Computed values

- bare α-Al₂O₃ (0001) substrate, surface Al atom (bonded to 3 O, and to N of the adsorbate; 0.3 Å above the adsorbate-free surface's top heavy atom; one of 2 alike) beside intact adsorbed Ta(NtBu)(NEt2)3, adsorbed at an areal density of 0.73/nm²: PBEsol ΔSCF on r²SCAN+rVV10 geometries (remark: its lab check passed, but had no case like this; partly dissociated, with a bond stretched by over 18%; its calibration, in a metal, may not carry over) BE(Al 2p3/2) relative to E_vac of the surface prior to adsorption (single-line experimental calibration) 77.56 eV